{"formula": "amorphous Ga-Zn oxide (Ga:Zn = 1:2)", "case": "Ga atom (bonded to 5 O at 1.83 to 2.28 Å), defect-free, quenched sample 6", "xc": "LAK on r²SCAN geometries", "remark": "such values missed their lab check; a learned potential made the glass; the sign means little, as η is near 1", "⁷¹Ga quadrupolar coupling constant C_Q [MHz]": 28.7}
{"formula": "amorphous Ga-Zn oxide (Ga:Zn = 5:1)", "case": "Ga atom (bonded to 4 O; 3.12 Å from the defect) at an O vacancy with one H 2.1 Å away (charge -1; as H on metal; the missing O was bonded to 3 Ga; the metals nearest to the vacant site are Ga at 1.5 Å, Ga at 1.6 Å, Ga at 2.1 Å, Ga at 3.2 Å and Zn at 3.3 Å)", "xc": "HSE06 on r²SCAN geometries", "remark": "such values missed their lab check; a learned potential made the glass; metals trap two of the electrons", "⁷¹Ga quadrupolar coupling constant C_Q [MHz]": 25.1}
{"formula": "amorphous In-Ga-Zn oxide (In:Ga:Zn = 1:4:1)", "case": "Ga atom (bonded to 4 O at 1.81 to 1.89 Å) (the 3rd highest in coupling of 4 such), defect-free, quenched sample 3", "xc": "LAK on r²SCAN geometries", "remark": "such values missed their lab check; a learned potential made the glass", "⁷¹Ga quadrupolar coupling constant C_Q [MHz]": 13.6}
{"formula": "amorphous In-Ga-Zn oxide (In:Ga:Zn = 3:2:1)", "case": "Ga atom (bonded to 4 O at 1.82 to 1.83 Å), defect-free, quenched sample 8", "xc": "r²SCAN with semicore states", "remark": "such values missed their lab check; a learned potential made the glass", "⁷¹Ga quadrupolar coupling constant C_Q [MHz]": 10.9}